Crystal, Symmetry, System, Theory, Result
rhombohedral CdGa4Bi4Te, #160, (11-20)-plane biaxial strain: -1.5%, HISS+SOC, strain-induced change in total energy 4.699 meV per atom; mean in-plane normal stress in the tension-positive convention -1.533 GPa
TiRu2Ge, Fm-3m, +3.6% shear strain between [110] and [001], HSE06, strain-induced change in total energy 7.946 meV per atom; σ_shear 5.208 GPa
orthorhombic silver(III) oxide (Ag2O3), #43, +3% [001] uniaxial strain, r2SCAN+D4+SOC, strain-induced change in total energy 1.301 meV per atom; tension-positive uniaxial stress 1.136 GPa
monoclinic KRbIn2As2O, #8, strained +2.25% in shear between [010] and [100], PET-MAD-S 1.6 (machine-learned potential), strain-induced change in total energy 0.809 meV per atom; σ_shear 0.428 GPa